Computed values

- FeBaTeO6 (P312, no. 149): HSE06 (remark: doubtful) calculated largest energy gap near the Fermi level 2.799 eV
- h-GaTe: rVV10 unit-cell edge length a 4.162 Å, lattice constant c 16.89 Å [expt.: a = 4.06, c = 16.96 Å (GaS type)]
- orthorhombic RhGe, (001) facet, 6.5 Å thick layer: PBEsol average distance from each atom to its closest neighbor 2.436 Å, vertical distance between the film's topmost and bottommost nuclei 5.457 Å, shortest nearest-neighbor distance 2.429 Å
- indium gallium telluride (InGa2Te4) (I-42m, no. 121): PBEsol cell volume per atom 31.7 Å³ per atom
- Au3Ag2In intermetallic (P-6m2, no. 187), neutral indium on the silver site (In_Ag), 24 atoms per supercell, pure elements as reference: vdW-DF-cx (remark: doubtful: it includes the strain energy of another functional's geometry) E_f -0.15 eV
- ZrWCoSi2 (I-4m2): HSEsol N(E) within ~0.4 eV of E_F 0.366 states/eV per atom, spin polarization near E_F 0.11 %, maximum site-projected spin moment 1.937 μB
- strontium tin sulfide (Sr2SnS3) (C2/c, no. 15), (001) facet, 15.9 Å thick layer: optB88-vdW conduction band minimum below the vacuum level 1.82 eV
- La2Ca4As3O2 (I4/mmm, no. 139), neutral native oxygen interstitial (O_i), supercell of 44 atoms: PBEsol (remark: doubtful) N(E) within ~0.4 eV of E_F 0.156 states/eV per atom
- Ti4C2AsP (P-6m2), (11-20) surface, 4.7 Å film: LDA (remark: doubtful: it includes the strain energy of another functional's geometry) surface formation energy 2.64 J/m²
- CoCu3Sn6 intermetallic (P21/c, no. 14), (001) facet, 18.2 Å thick layer: r2SCAN+rVV10 (remark: doubtful: it includes the strain energy of another functional's geometry) surface formation energy 1.00 J/m²
- Y2VIr3 intermetallic (R-3m, no. 166), tungsten incorporated on the vanadium sublattice (W_V), sublattice concentration 1/4: LDA N(E) within ~0.4 eV of E_F 0.591 states/eV per atom
- barium tungsten oxide (BaWO4) (C2/c, no. 15), zinc incorporated on the tungsten sublattice (Zn_W), sublattice concentration 1/4: BLYP (remark: doubtful: it includes the strain energy of another functional's geometry) substitution energy E_sub 11.37 eV